DFT results

According to a search for surface states (r2SCAN), zinc-blende BP has a computed band gap narrowing due to unoccupied surface states of 0.79 eV, a computed in-gap extent of occupied surface states above the bulk VBM of 0.02 eV and a computed portion of the bandgap spanned by surface states of 0.81 eV. At the a search for surface states (r2SCAN) level, ScAlN2 in Pna21 (remark: may differ on a face or cut of like energy) shows a computed band gap narrowing due to unoccupied surface states of 0.57 eV, a computed in-gap extent of occupied surface states above the bulk VBM of 0.25 eV and a computed portion of the bandgap spanned by surface states of 0.81 eV.